DFT results

Formula; Symmetry; System; Method; Remark; Ionization energy [eV]
ordered InSe0.5S0.5; R3m; 2D sheet, N = 4 layers; PBE; doubtful; 5.9